Task: estimate the rev-vdW-DF2 on r²SCAN+rVV10 geometries result for the reaction Si-C + HBr → Si-Br + H-C of one molecule with one Si-C bond in organosilicate glass (SiCOH) with CH2 as a quarter of its bridges (modelled as Si32C16O48H32) (at one 1.87 Å bond picked for a low product, with the attacked Si bonded to 2 O and 2 C, and the leaving C to 2 H and 2 Si at angles of 103°, 114° and 116° to the bond) (remark: not checked against measurements; the glass is a bond-switching model).
Answer: energy of the molecule beside the bond before it reacts (relative to the free gas and the empty glass) -0.37 eV

Q: What does r²SCAN on r²SCAN+rVV10 geometries give for the reaction Ti-O + CH3OH → Ti-OCH3 + H-O of one molecule with one Ti-O bond in TiO2 with an amorphous structure (scission of a representative 1.97 Å bond, with 6 O around the attacked titanium and 3 Ti around the leaving oxygen, whose other bonds lie 102° and 145° from it) (remark: barely checked against measurements; a learned potential made the glass; other bonds change too; probably about 0.2 eV too low, to judge by coupled cluster on molecules; the search is unsure in glasses with a metal; includes the molecule's move from another atom, where it may react more easily; the attacked bond doesn't fully break)?
A: The activation barrier (from the molecule's lowest state beside the bond) is 1.76 eV.

Q: What does CCSD(T)//ωB97X-D3(BJ) give for the gas-phase dissociative electron attachment e⁻ + AcOnBu → CH3CH2CH2CH2OCO + CH3⁻ (parent molecule: butyl acetate) (remark: not checked against measurements)?
A: The thermochemical threshold energy at 0 K is 3.94 eV.

Q: What does BEEF-vdW on rev-vdW-DF2 geometries give for an ordered monolayer of the sulfonic acid C6H6O3S (R-SO3H → RSO3* + H*, R = phenyl, H* on a surface anion) on HfO2(001) (monoclinic, clean surface) (Γ = 3.79 molecules nm⁻², 2/cell) (remark: not checked against measurements; the surface may rebuild to a lower form)?
A: The reaction energy per molecule (from the uncoated surface and the gas, negative if favourable) is -2.12 eV.

Task: estimate the HSE06 on r²SCAN geometries result for an In atom (bonded to 6 O at 2.10 to 2.50 Å) in amorphous In-Zn mixed oxide with a molar In-to-Zn ratio of 2:1 (defect-free quenched configuration #5) (remark: such values missed their lab check, which had only other elements; a learned potential made the glass).
Answer: quadrupole coupling C_Q of ¹¹⁵In -236 MHz

Q: What does LAK on r²SCAN geometries give for a Zn atom (neighbours O at 1.86, 1.89 and 1.97 Å; nearest metal In at 3.06 Å; 2.17 Å from the defect) at an O vacancy with one H 3.4 Å away (charge 0; as H on metal; the missing O was bonded to 2 In and 2 Ga; the metals nearest to the vacant site are Ga at 1.9 Å, In at 2.0 Å, Zn at 2.2 Å, Ga at 2.9 Å and Zn at 3.7 Å) in amorphous indium gallium zinc oxide with an atomic ratio of In:Ga:Zn = 3:2:1 (remark: a learned potential made the glass; this form is never the stable one in HSE06)?
A: The net s spin on the atom (in its PAW sphere) is 0.005 electrons, the net p spin on the atom (in its PAW sphere) is 0.009 electrons and the net d spin on the atom (in its PAW sphere) is 0.007 electrons.

Q: What does r²SCAN with a full core hole give for an O atom (neighbours Ga at 1.86 Å (which has 4 O), Ga at 1.91 Å (5 O), In at 2.17 Å (5 O)) in amorphous indium gallium zinc oxide with an atomic ratio of In:Ga:Zn = 1:4:1 (non-defective cell, melt-quench realization 3, spectrum broadened by 1 eV, photon energies calibrated using the experimental ZnO peak) (remark: such values missed their lab check; a learned potential made the glass)?
A: The onset of the O K-edge absorption (where the cross-section reaches 0.25 Mb) is 532.05 eV, the centroid of the O K-edge absorption (over 528 to 548 eV) is 538.81 eV, the peak energy of the O K-edge absorption (1st of 3 peaks) is 534.7 eV, the peak energy of the O K-edge absorption (2nd of 3 peaks) is 539.6 eV and the peak energy of the O K-edge absorption (3rd of 3 peaks) is 546.0 eV.

Q: What does G0W0@ωB97X-D3(BJ)//ωB97X-D3(BJ) give for gaseous MgCp(NCO) (name: (cyclopentadienyl)(isocyanato)magnesium) (remark: not checked against measurements)?
A: The binding energy of occupied level 8 (counted from the highest, with levels of like energy grouped) is 16.7 eV, the binding energy of occupied level 9 (counted from the highest, with levels of like energy grouped) is 18.0 eV, the binding energy of occupied level 10 (counted from the highest, with levels of like energy grouped) is 18.5 eV, the binding energy of occupied level 11 (counted from the highest, with levels of like energy grouped) is 23.0 eV, the binding energy of occupied level 12 (counted from the highest, with levels of like energy grouped) is 27.5 eV and the binding energy of occupied level 13 (counted from the highest, with levels of like energy grouped) is 27.5 eV.

Q: What does r²SCAN with HSE06 band edges give for Pt on Ce's site in ceria (CeO2) (space group Fm-3m) (remark: spin-orbit coupling matters here, and is left out; less sure for a partly filled d or f shell; r2SCAN misplaces the host's 4f levels; the host's gap may be too narrow)?
A: The transition level above valence band (+3/+2) is 1.00 eV, the transition level below conduction band (+3/+2) is 2.63 eV, the transition level above valence band (+2/0) is 1.21 eV, the transition level below conduction band (+2/0) is 2.42 eV, the transition level above valence band (0/-2) is 2.06 eV and the transition level below conduction band (0/-2) is 1.57 eV.

Q: What does PBEsol on rescaled r²SCAN geometries give for C migration by the interstitial mechanism in Ta2N (space group P-31m) (at rest C takes a site of N and pushes that atom out) (remark: not checked against measurements; the lowest interstitial has a host atom off its site, which may take a high barrier to reach; in the undisturbed crystal it would dissolve less, bind to vacancies more strongly and perhaps move faster; reaching this path from the most stable site may cost more)?
A: The migration barrier for diffusion in three dimensions (without zero-point energy) is 3.81 eV and the migration barrier for diffusion in three dimensions (with zero-point energy from r2SCAN) is 3.76 eV.

Q: What does rev-vdW-DF2 give for an ordered monolayer of the silanetriol C11H24O3Si (O-H* + R-Si(OH)3 → O-Si(OH)2R* + H2O, R = undec-10-enyl) on β-Si3N4(0001) (6.0 OH/nm², 6.0 NH/nm²) (Γ = 2 molecules nm⁻², 1/cell) (remark: the silanes aren't cross-linked)?
A: The number of gauche bonds in the tails is 0 per cell, the mean number of bonds to the surface is 1 per molecule and the bond length from the molecule's Si to the surface's O is 1.69 Å.

Q: What does r2SCAN meta-GGA give for the bound C–vacancy pair, with the vacancy on the Ti site, in Si2Ti (space group Cmcm) (remark: not checked against measurements)?
A: The log10 of the vacancies per host atom needed to trap half of the C (100 °C) is -8.7, the log10 of the vacancies per host atom needed to trap half of the C (400 °C) is -5.0 and the log10 of the vacancies per host atom needed to trap half of the C (800 °C) is -3.2.

Task: estimate the HSE06 on r²SCAN geometries result for an O atom (bonded to 1 In and 3 Ga at 1.92 to 2.23 Å) in amorphous In-Ga mixed oxide with a molar In-to-Ga ratio of 1:2 (defect-free quenched configuration #8) (remark: such values missed their lab check; a learned potential made the glass).
Answer: quadrupole coupling C_Q of ¹⁷O -2.17 MHz

Task: estimate the DFT (PBEsol) result for S diffusion along the (10-11)[1-210] symmetric tilt grain boundary in hcp Ru (remark: the same calculation in r2SCAN missed its lab check).
Answer: segregation energy from its most stable site in bulk Ru (negative if bound) -1.11 eV

Q: What does r²SCAN ΔSCF on r²SCAN+rVV10 geometries give for a surface O atom (bonded to Si, and to Nb of the adsorbate; 0.5 Å below the adsorbate-free surface's top heavy atom) beside the adsorbed product of the step O-H* + O-NbF4* → (O)2NbF3* + HF (earlier: NbF5 monomer binds at O-H and loses F as HF) on a-SiO2 (4.1 OH/nm²) (θ = 0.69 nm⁻²) (remark: its lab check passed, but had no case like this; one small patch, and a learned potential made the glass; the surface is metastable, as it has a lower form; the product may have lower forms)?
A: The core-level O 1s binding energy (from the vacuum level of the adsorbate-free surface, calibrated to one measured line) is 537.48 eV, the core-level O 1s binding-energy shift (relative to the substrate's own line) is -0.72 eV, the initial-state part of the O 1s shift (relative to the substrate's own line) is -0.16 eV and the final-state (screening) part of the O 1s shift (relative to the substrate's own line) is -0.56 eV.

Q: What does r²SCAN + T-matrix and Boltzmann transport give for Ta on Ga's site in zinc-blende GaSb (space group F-43m) (neutral, 2 unpaired electrons, 1e20 defects/cm³) (remark: this method missed its lab check; leaves out scattering by the defect's spin or reorientation)?
A: The mean phonon-defect scattering rate from the force-constant change alone (0.5 THz) is 0.096 ns⁻¹, the mean phonon-defect scattering rate from the force-constant change alone (1 THz) is 2.5 ns⁻¹, the mean phonon-defect scattering rate from the force-constant change alone (1.5 THz) is 35 ns⁻¹, the mean phonon-defect scattering rate from the force-constant change alone (2 THz) is 26 ns⁻¹ and the mean phonon-defect scattering rate from the force-constant change alone (3 THz) is 2.9 ns⁻¹.

Task: estimate the DFT (PBEsol) result for the Σ9 (221)[1-10] symmetric tilt grain boundary in fcc Cu (80-site bicrystal supercell, smallest width 5.1 Å, 12 Å between boundaries, stretched along the boundary normal at 0 K with lateral dimensions fixed, 450 eV energy cutoff) (remark: not checked against measurements; usually a few % past an instability).
Answer: ideal tensile strength (the highest normal stress) 16.6 GPa

Task: estimate the HISS result for interstitial N2 in a-InGaZnO with In:Ga:Zn = 5:1:6 (remark: a learned potential made the glass; not checked against measurements; a lower hop is often missed; one hop doesn't show how mobile it is).
Answer: standard deviation over sites beside voids of the lowest single-hop barrier (charge 0, N2 moves to another place) 0.38 eV

Task: estimate the HSE06 (partly with r²SCAN force constants) + T-matrix and Boltzmann transport result for Fe in an interstitial position in corundum (Al2O3) (neutral charge state, spin moment 2 μB, defect density 1×10²⁰ cm⁻³, orientationally averaged) (remark: the same calculation in r2SCAN missed its lab check; leaves out scattering by the defect's spin or reorientation; may not be converged in the phonon mesh).
Answer: lattice thermal conductivity at 300 K (free paths limited by boundaries to 20 nm) 10.2 W/(m K), lattice thermal conductivity at 300 K (free paths limited by boundaries to 100 nm) 15.1 W/(m K) and lattice thermal conductivity at 300 K (free paths limited by boundaries to 1000 nm) 21.1 W/(m K)

Task: estimate the PBEsol + SOC + Landauer transport result for the O-containing Σ = 17 (530)[001] symmetrical tilt boundary in BCC W (interstitially segregated, 3.42 solute atoms per square nanometre) (remark: the same calculation in r2SCAN missed its lab check on pure metals' clean boundaries; the solute changed the boundary's structure; the functionals differ widely on the added resistance; may not be converged).
Answer: specific resistance added to the clean boundary's -0.080 fΩ m², specific resistance 1.55 fΩ m², mean electron reflection probability 54.7 % and Landauer conductance per area 0.3540 ×10¹⁵ S/m²

Task: estimate the r²SCAN on HSE06 geometries result for a Hg dopant on a Zr site in m-O2Zr (spin-1/2 center with charge -1 and roughly C1 symmetry) (remark: this charge is never the stable one).
Answer: net spin on all the Hg atoms 0.20 electrons, net spin on all the O atoms 0.82 electrons and net spin on all the Zr atoms -0.01 electrons

Q: What does LAK on r²SCAN geometries give for a Ga atom (bonded to 4 O; 3.36 Å from the defect) at an O vacancy (charge +2; the missing O was bonded to 2 Ga and 1 Zn; nearest metals Zn at 2.8 Å, Ga at 2.9 Å, Ga at 3.0 Å, Zn at 3.0 Å and Ga at 3.3 Å) in amorphous Ga-Zn mixed oxide with a molar Ga-to-Zn ratio of 1:2 (remark: such values missed their lab check; a learned potential made the glass; includes a lasting rearrangement of the glass)?
A: The quadrupole coupling C_Q of ⁷¹Ga is -22.2 MHz.

Experimentally, NTi (Fm-3m) has a work function of 4.6 eV.
Q: What does LDA on rescaled PBEsol geometries give for a (221)-oriented surface of NTi (space group Fm-3m) (bulk-terminated steps on Ti-terminated (111) terraces, second most stable edge termination in PBEsol at chemical potentials midway between the elemental limits, lowest-coordinated atom Ti (CN = 2), N deficit of 0.33 per step period versus bulk plus terraces) (remark: not checked against measurements)?
A: The work function is 4.14 eV.

Q: What does PBEsol on HSE06 geometries give for F on O's site next to a vacancy of Si in ZrSiO4 (space group I41/amd) (charge 0, spin 1/2, about Cs symmetry, nucleus: Zr with 8 O at 2.14 to 2.20 Å, 2.16 Å from the atom with the most spin) (remark: the isotropic part is numerically unsure by about 3 MHz; the isotropic part lacks core polarization)?
A: The isotropic ⁹¹Zr hyperfine coupling a is 5.30 MHz.